When tetragonal O4SnTi (I4_1md, no. 109) is calculated with DFT-PBEsol, the ΔEf is -2.4 eV per atom.
We ran r2SCAN+D4 on La2LiCuSi2 (P-6m2) and found that its ΔEf is -0.6 eV per atom.
When monoclinic HgPb2Te4Zn (C2/m, no. 12) is calculated with DFT-PBEsol, the ΔEf is -0.2 eV per atom.
We ran DFT-r2SCAN on tetragonal Ag3CaMg2 (P4/mmm, no. 123) and found that its ΔEf is -0.2 eV per atom.
When tetragonal Ag2MgSe4Ti (I-4, no. 82) is calculated with DFT-HSE06, the ΔEf is -0.9 eV per atom.
We ran DFT-PBEsol on rhombohedral CuGePS (R3m, no. 160) and found that its ΔEf is -0.3 eV per atom.
We ran SG4 on orthorhombic As3Ga2In2Sb (Cmm2, no. 35) and found that its ΔEf is -0.1 eV per atom.
When Zn3SSeTe (Imm2) is calculated with DFT (LDA), the ΔEf is -0.6 eV per atom.
When trigonal Al2CuNi2 (P3m1, no. 156) is calculated with PET-OMat-S (machine-learned potential), the ΔEf is -0.4 eV per atom.
We ran DFT-r2SCAN on ScHf3O2S2 (P3m1) and found that its ΔEf is -2.0 eV per atom.
When AgGa2AsSe2 (I-4m2) is calculated with PBEsol+D3 (remark: doubtful: it includes the strain energy of another functional's geometry), the ΔEf is -0.3 eV per atom.
We ran DFT-r2SCAN on SrAuAs (P63/mmc) and found that its ΔEf is -1.1 eV per atom.